EAM (force field) predicts that rhombohedral Pd2Co3 (R-3m) has a lowest optical phonon at the zone centre (negative if imaginary) of 62.69 cm⁻¹. PBE predicts that hexagonal HfWN2 (P-6m2) has a lowest optical phonon at the zone centre (negative if imaginary) of 93.76 cm⁻¹. PET-MAD-S 1.6 (machine-learned potential) predicts that trigonal ordered Sn1.5Ge0.5C (P3m1) has a lowest optical phonon at the zone centre (negative if imaginary) of 54.51 cm⁻¹. GFN1-xTB (tight binding) predicts that rhombohedral ordered AlP0.2As0.8 (R3m) has a lowest optical phonon at the zone centre (negative if imaginary) of 39.35 cm⁻¹.